[mBEEF] beta″-Al3Mg, in the MgGa3 lattice: N(E) within ~0.2 eV of E_F = 0.337 states/eV per atom
[r2SCAN] AgBaBr6CaNa (space group R3, rhombohedral): D_calc = 3.982 g/cc, mean distance to the closest neighbouring atom = 2.898 Å, lattice constant a = 7.478 Å, lattice parameter c = 20.34 Å, average distance from Ca to its 6 nearest neighbors = 2.920 Å, average distance from Ba to its 6 nearest neighbors = 3.231 Å
[r2SCAN] Hf2SbTi (space group P4/mmm, tetragonal): formation energy per atom = -0.35 eV atom⁻¹
[MGGAC] BaSrWMoO8 (space group I-4) (remark: doubtful): m_e* = 2.73 mₑ